We ran r2SCAN+rVV10 on a single Zn adatom at a triangular-microfacet step edge (B step) on the (0001) face of Ru (remark: this method missed its lab check on metal adatoms; the slab's magnetism may be an artefact) and found that its adsorption energy at the step's foot, from the free atom (negative if bound) is -2.579 eV.